Crystal	Symmetry	System	Functional	Remark	Result
gaseous Rh(chd)	-	name: (1,3-cyclohexadiene)rhodium	G0W0@ωB97X-D3(BJ)//ωB97X-D3(BJ)	not checked against measurements	BE of occupied level 7 (levels counted from the highest, degeneracies grouped) 8.3 eV; BE of occupied level 8 (levels counted from the highest, degeneracies grouped) 9.0 eV; BE of occupied level 9 (levels counted from the highest, degeneracies grouped) 9.8 eV; BE of occupied level 10 (levels counted from the highest, degeneracies grouped) 11.1 eV; BE of occupied level 11 (levels counted from the highest, degeneracies grouped) 11.8 eV; BE of occupied level 12 (levels counted from the highest, degeneracies grouped) 11.8 eV
zircon (ZrSiO₄)	-	phosphorus-nitrogen pair (P_{Si}–N_{O}), charge -1, spin 1/2, about C1 symmetry, nucleus: Zr with 8 O at 2.20 to 2.32 Å, with the most spin	r²SCAN on HSE06 geometries	hardly checked against measurements for such a metal; this charge is never the stable one; the orbital term is left out, and may be large; the isotropic part lacks core polarization; in a test radical the isotropic part was over 25% off the all-electron value	axial hyperfine parameter b of ⁹¹Zr (defined by A∥ = a + 2b) 21.0 MHz
a rearranged form of hydroxylated tetragonal SrTiO3(001), SrO-ended, with OH that bridge two Sr and lattice OH, after adsorbing 0.8 HF per nm²	-	1.21 nm² cell	rev-vdW-DF2//r²SCAN+rVV10	a rebuilt layer, which a real surface needn't reach	change in vacuum level on surface modification, aligned to the potential in the slab interior 0.08 eV
monoclinic hafnia	-	tin-aluminum pair (Sn_{Hf}–Al_{Hf}), charge 0, spin 1/2, about C1 symmetry, nucleus: O with 1 Al at 2.11 Å, 1 Hf at 2.28 Å and 1 Sn at 2.28 Å, with the most spin	DD-PBE0 on HSE06 geometries	a lower, rearranged state exists	a_iso(¹⁷O) -46.7 MHz; anisotropic ¹⁷O hyperfine coupling constant b (A∥ = a + 2b) -127 MHz; electric quadrupole interaction constant eQV_zz/h of O-17 -14.0 MHz; site spin magnetisation (Voronoi-cell integration) 0.870 electrons
reaction SeCl(NiPr₂)(g) → Se(NiPr₂)(g) + Cl(g)	-	-	ωB97M-V//ωB97X-D3(BJ)	not checked against measurements	bond cleavage energy at 0 K 2.51 eV
anatase TiO₂:Lu,F (1 Lu replacing Ti, 1 F replacing O, 16-formula-unit cell)	-	lowest-energy config. found, stress = 0, s.g. Pmm2, ideal-anatase axes a ≤ b	LDA	not checked against measurements; functionals disagree on whether it's polar; includes local shifts around the defects	mean polar off-centring of titanium along the a axis 0.000 Å; average polar displacement of Ti along b 0.000 Å; average Ti polar off-centering along c 0.017 Å
anatase TiO₂(001) with a terminal hydroxyl coverage of 4.7 OH/nm²	-	reaction O-H* + O-Ti(C5Me5)(OMe)2* → (O)2Ti(C5Me5)(OMe)* + MeOH (later ligand exchange; following O-H* + Ti(C5Me5)(OMe)3 → O-Ti(C5Me5)(OMe)2* + MeOH; the grafted Ti is bonded to one O of the surface), periodic surface cell, 1.28 nm²	r²SCAN+rVV10	this method missed its lab check on barriers; a lower path may exist	reaction barrier 0.45 eV; ΔE‡_rev (adsorbed products) 0.35 eV; overall activation energy, largest rise from any state to a later one, with desorption included 0.59 eV
aluminum antimonide	F-43m, #216	Sb-site Si at the 30° Al-core Shockley partial, Burgers vector 1/6⟨112⟩, line along ⟨110⟩, glide plane (111), core structure: glide set, with its core atoms paired along the line, one defect per 17.5 Å of line	r2SCAN	not checked against measurements; includes the potential of a charged line, which depends on the cell	(+1/-1) transition level above the bulk valence band maximum for the defect at the dislocation core 0.40 eV
C	Fd-3m	Sn on C's site next to interstitial H, net spin 1 μB at charge 0 and 0 μB at charge -1	DD-r²SCAN	the pair isn't bound at some charges; such values missed their lab check	ΔE_rel at q = 0, initial geometry q = -1 0.30 eV; Huang–Rhys factor on the q = 0 potential energy surface, starting from the q = -1 structure 5.2; effective vibrational energy ħΩ of the charge 0 state along the 0/-1 configuration coordinate 59 meV; ΔE_rel at q = -1, initial geometry q = 0 0.35 eV; Huang–Rhys factor on the q = -1 potential energy surface, starting from the q = 0 structure 5.1; effective vibrational energy ħΩ of the charge -1 state along the 0/-1 configuration coordinate 68 meV
HCOOH* dissociation into HCO* and OH* on Mo(110) with 10.7 preadsorbed CO per nm²	-	cell cross-section 1.12 nm^2	harmonic transition-state theory on r²SCAN+rVV10//rev-vdW-DF2	the same calculation in rev-vdW-DF2 missed its lab check on clean surfaces' barriers; the barrier may be too high, as the path starts above the reactants' lowest state; any barrier to entering the layer is left out	log10 of the unblocked reaction probability per gas-surface encounter at 300 °C (no blocking by the layer) -2.9
α-quartz SiO₂(10-10) (vicinal silanol density 7.6 nm⁻²)	-	surface O atom (bonded to Si; accepting an H bond from N, accepting an H bond from O; 0.4 Å below the adsorbate-free surface's top heavy atom) beside reacted SiMe3(NMe2) (turned into C5H16NSi (with H from the slab, with no bond to the surface)), adsorption density 0.76 nm⁻²	r²SCAN+rVV10	other products may be lower	oxygen–silicon bond length 1.58 Å; length of the hydrogen bond accepted from oxygen, measured between H and the acceptor 1.50 Å; length of the hydrogen bond accepted from nitrogen, measured between H and the acceptor 1.39 Å
monoclinic ZrO2	P21/c	Nb on Zr's site next to interstitial H, charge -1, spin 1/2, about C1 symmetry, nucleus: O with 2 Zr at 2.02 to 2.10 Å, 1 Nb at 2.10 Å and 1 H at 2.13 Å, 2.1 Å from the atom with the most spin	HSE06	-	a_iso(¹⁷O) 3.12 MHz; anisotropic ¹⁷O hyperfine coupling constant b (A∥ = a + 2b) -3.76 MHz; electric quadrupole interaction constant eQV_zz/h of O-17 -2.00 MHz; quadrupole asymmetry parameter 0.58; site spin magnetisation (Voronoi-cell integration) 0.033 electrons; site-projected net spin of p character (PAW sphere) 0.006 electrons
reaction Al(acac)(CH3)* → Al(acac)* + CH3* on Al/Ru-terminated RuAl(110)	-	acac: acetylacetonate	optB88-vdW//rev-vdW-DF2	this method puts whole depositions too far uphill	ΔrE for separately adsorbed species 0.41 eV
aqueous Si-O scission with H₃PO₄ as the etching species (SiF₃-OSiH₃ cluster for SiO₂)	-	no extra explicit H2O, [etchant] = 1 M, associative mechanism	PBE0-D3(BJ)/SMD//B3LYP-D4	this method missed its lab check; the change with temperature is unreliable	log10 of the Eyring rate constant per bond (s⁻¹) at 80 °C and 1 M etchant 3.0; log10 of the Eyring rate constant per bond (s⁻¹) at 160 °C and 1 M etchant 3.2
Mo-substituted cubic SrTiO₃ (Pm-3m) ([Mo] = 1.0×10²¹ cm⁻³, 6.25% of Ti sites)	-	periodic array of neutral dopants, at the undoped r2SCAN lattice, site symmetry m-3m, no spin-orbit coupling	r2SCAN	not checked against measurements; another form is close in energy, and other methods may prefer it; its carriers are neither clearly free nor bound	supercell magnetic moment per dopant atom 2 μB; site-projected magnetic moment of Mo 1.14 μB; spin moment on the atoms adjacent to Mo 0.01 μB
Ga-Zn-O in the amorphous phase (Ga:Zn at. ratio 5:1)	-	O atom (bonded to 2 Ga and 2 Zn; 3.68 Å from the defect) at interstitial H (charge -1; as a hydroxyl; nearest metals Ga at 2.3 Å, Ga at 2.6 Å, Ga at 2.7 Å, Zn at 3.0 Å and Ga at 3.2 Å)	r2SCAN	not checked against measurements; a learned potential made the glass; metals trap two of the electrons; includes a lasting rearrangement of the glass; without the cell's charged background, about 0.2 eV higher per unit of positive charge; with the core hole its sign may differ	O 1s BE shift (initial state only) vs. mean O BE of the defect-free film 0.07 eV; initial-state O 1s core-level binding energy shift relative to the same atom in the defect-free structure -0.04 eV
threefold-coordinated Si atom bonded to two Si and one O, close to the HfO₂/Si(001) interface	-	0.4 Å into the Si from interface 1, the upper (001) face of Si against HfO2, total charge 0, reaction: Si• + HCl → Si-Cl + H	r²SCAN+rVV10	one path at one site in one model; not checked against measurements	E(separated products) − E(separated reactants) 0.38 eV
wurtzite SrO with 4 Be for Sr in 16 formula units	-	one quasi-random cell, stress-free	r²SCAN+rVV10	not checked against measurements; the wurtzite cell is probably only metastable; the wurtzite cell's phonons weren't tested	ΔE vs. the rock-salt structure 109.6 meV per formula unit
β-gallium(III) oxide	C2/m, #12	vacancy-hafnium pair (v_{Ga}–Hf_{Ga}), charge 0, spin 1, on the Ga site with 4 O at a mean 1.84 Å and the Ga site with 4 O at a mean 1.84 Å, about C2h symmetry, nucleus: Ga with 4 O at 1.83 to 1.88 Å, 3.28 Å from the atom with the most spin, mean of 4 alike	r²SCAN on HSE06 geometries	the isotropic part lacks core polarization; in a test radical the isotropic part was over 25% off the all-electron value	isotropic hyperfine parameter a(⁶⁹Ga) -1.63 MHz; dipolar hyperfine coupling T(⁶⁹Ga) (A∥ = A_iso + 2T) 0.19 MHz
Ti₂AlN	P6₃/mmc, #194	indium-for-titanium substitution	RPBE on r²SCAN geometries	not checked against measurements	In impurity formation energy, referenced to bulk In and bulk Ti 3.62 eV
amorphous In-Zn oxide (In:Zn = 5:1)	-	O atom (bonded to 4 In at 2.17 to 2.30 Å), defect-free, quenched sample 6	r²SCAN with semicore states	such values missed their lab check; a learned potential made the glass	¹⁷O quadrupolar coupling constant C_Q 3.45 MHz
WOCl₄(ads) on Si-terminated t-WSi₂(112) (I precoverage = 5.6 nm⁻²)	-	cell cross-section 1.24 nm^2	rev-vdW-DF2	this method missed its lab check on clean surfaces; the surface itself rearranges; the layer rearranges into a higher form than its reference, and a lower one may exist; the layer has a lower arrangement that the search missed; may include a further rebuilding of the surface	surface binding energy of the adsorbate, Eb (negative if bound) -0.72 eV
MgZnSe2	P-4m2	Hf on Mg's site, an ordered alloy	DD-RSH-CAM	-	maximum stable charge state, q_max 2 e; lowest value of q among the stable charge states -1 e
hafnon (hafnium silicate)	-	silicon-silicon pair (Si_{Hf}–Si_{Hf}), q = +2, S = 1, approximate C1 symmetry	DD-PBE0 on HSE06 geometries	-	total hafnium spin population -0.02 electrons; total oxygen spin population 2.03 electrons; total silicon spin population -0.01 electrons
Si(100)-(2×1), with one H on each dimer atom	-	reaction Si-H* + Cu(acac)2 → Si-Cu(acac)* + Hacac (ligand exchange on a hydrogen-ended surface), 1.18 nm² cell	transition-state theory on r²SCAN+rVV10	not checked against measurements; crowded by its periodic images	base-10 logarithm of the rate constant (s⁻¹) at 100 °C, with the adsorbed state as the initial state -3.1; base-10 logarithm of the rate constant (s⁻¹) at 200 °C, with the adsorbed state as the initial state 0.3; base-10 logarithm of the rate constant (s⁻¹) at 300 °C, with the adsorbed state as the initial state 2.5; base-10 logarithm of the rate constant (s⁻¹) at 400 °C, with the adsorbed state as the initial state 4.0
bare TiN(100)	-	ordered monolayer of the carboxylic acid C8H8O2 (R-COOH → RCOO* + ½ H2, R = benzyl), 3.74 molecules per nm², 1 per cell	optB88-vdW on rev-vdW-DF2 geometries	not checked against measurements; noisy by about 0.05 eV	work function of the surface without the monolayer 3.20 eV
shorted FeCAP made of (001)-oriented Pca21 HfO₂ and W(110) electrodes	-	8 cation planes thick, bcc W strained to fit the film, abrupt single-domain model, polarization counted from cubic fluorite, polarized from bottom to top, with one O moved from the film's outermost layer into the electrode at the bottom interface, one per 79 Å², neutral cell, planes counted from the interface that the polarization points away from	r²SCAN+rVV10	not checked against measurements	local band energy relative to EF in cation plane 7, with the defect minus without -0.04 eV; local band energy relative to EF in cation plane 8, with the defect minus without 0.01 eV
vapor-phase conversion of MoCl₄ into MoCl₆ via Cl₂ oxidative addition	-	-	PBE0-D3(BJ)//ωB97X-D3(BJ)	the same calculation in ωB97M-V missed its lab check on transition metals' reaction enthalpies	ΔrH(298 K) -60.5 kJ/mol
reaction Co(CH₂CHCH₂)(CO)₃* → Co(CO)₃* + CH₂CHCH₂* on Co/Si-terminated CoSi(100) precovered with 15.4 H per nm²	-	cell cross-section 1.56 nm^2	rev-vdW-DF2	this method missed its lab check on clean surfaces' barriers; an adsorbed state may be short-lived; DFT didn't follow the whole path	ETS − EIS, with the adsorbed reactant as initial state 0.72 eV
bare Ru(0001)	-	band of the Ru-C stretch of C bonded to O and Ru (one mode per cell) at the reacting site after the step W(CO)6 → W(CO)5* + CO*, 1.0 nm² cell	r²SCAN+rVV10	not checked against measurements; the product may have lower forms	infrared intensity per cell for polarization perpendicular to the surface 0.3 km/mol
zinc-blende SiGe	-	manganese-for-silicon substitution, an ordered alloy, charge +1, spin 1, about Td symmetry, nucleus: Si with 4 Ge at 2.40 Å, 7.86 Å from the atom with the most spin, mean of 12 alike	HSE06	may be spin-contaminated; the isotropic part lacks core polarization	²⁹Si Fermi contact term 0.83 MHz; axial spin-dipolar term b of the ²⁹Si A-tensor (A∥ = a_iso + 2b) 0.92 MHz
cubic yttria	Ia-3, #206	antimony-for-yttrium substitution, charge +1, spin 1/2, on the Y site with 6 O at a mean 2.28 Å, about C3 symmetry, nucleus: Y with 6 O at 2.24 to 2.32 Å, 4.02 Å from the atom with the most spin, mean of 3 alike	DD-PBE0 on HSE06 geometries	this charge is never the stable one; the isotropic part lacks core polarization	A_iso(⁸⁹Y) -3.26 MHz; ⁸⁹Y dipolar hyperfine coupling constant T (A∥ = A_iso + 2T) -0.36 MHz